## RhNiSr₂Ge₂ (Ibam)
r²SCAN+rVV10 results
reflectance at 450 nm: 36 %
reflectance at 550 nm: 45 %
reflectance at 633 nm: 55 %
reflectance at 650 nm: 56 %